formula, case, method, remark, out-of-plane polarization change ΔPz from cubic fluorite to the film-center structure at zero field [μC/cm²], out-of-plane lattice strain in the center of the film relative to bulk under the same in-plane strain [%], mean out-of-plane polar cation–anion displacement δz in the bulk crystal [angstrom]
ferroelectric Pca2_1 Hf0.5Zr0.5O2(001) film sandwiched between Mo(110) electrodes under short-circuit conditions, "8 cation planes thick, ordered alloy, bcc Mo strained to fit the film, abrupt single-domain model, polarization counted from cubic fluorite, with Mo in place of all the outermost cations and 1 O added for each outermost cation at its top interface, polarized away from the top interface", r2SCAN+rVV10, not checked against measurements; the film became distorted at an interface, 41.5, 0.3, 0.29